compound  case  method  remark  integrated s spin density within the atom's PAW sphere [electrons]  spin-up minus spin-down p occupancy of the atom's PAW sphere [electrons]  net spin of d character in the atom's projector augmented-wave sphere [electrons]
InGaZnO₄ in a low-density amorphous state at 5.53 g/cm³  In atom (neighbours O at 2.04, 2.06, 2.18, 2.29 and 2.56 Å; nearest metal Zn at 3.03 Å; 2.84 Å from the defect) at an O vacancy holding one H (charge 0; as H on metal; the missing O was bonded to 3 In and 1 Ga; nearest metals Ga at 1.9 Å, In at 2.3 Å, In at 2.5 Å, In at 2.8 Å and In at 2.9 Å)  HSE06 on r²SCAN geometries  a learned potential made the glass; this form is never the stable one in HSE06  0.003  0.005  0.005